LiCoAsO4 (I-42d)
functional: r2SCAN+U
volume: 9.9 Å³ per atom